{"formula": "VAgKBr6", "sg": "C2", "xc": "r²SCAN+U+rVV10", "effective mass of electrons along the crystallographic b axis [mₑ]": 5.4, "conduction-band effective mass along the bc-plane normal [mₑ]": 14}
{"formula": "RuMo5V6", "sg": "Immm", "xc": "DFT (r2SCAN)", "⟨q_Bader⟩(V) [e]": 0.73, "⟨q_Bader⟩(Mo) [e]": -0.59, "⟨q_Bader⟩(Ru) [e]": -1.42}
{"formula": "CaSb3", "sg": "P-1", "xc": "r²SCAN+rVV10", "stiffness matrix element C45 [GPa]": -6.4, "stiffness matrix element C46 [GPa]": -1.8, "stiffness matrix element C56 [GPa]": 3.4}
{"formula": "C14H14O3", "sg": "P21", "xc": "r²SCAN+rVV10", "ΔHf [eV/atom]": -0.23}